Simulation summary

At the r²SCAN level, an As atom occupying a N lattice site (site 1 of 3) in Hf₆CN₅ [R3̄] (1 in every 20 substituted) shows a density of states within about 0.4 eV of the Fermi level of 0.208 states/eV per atom. At the HSE06 level, Al substituting for Ga in La3Ni4Ga2 [C2/m] (1 in 6) shows a density of states within about 0.4 eV of the Fermi level of 0.588 states/eV per atom.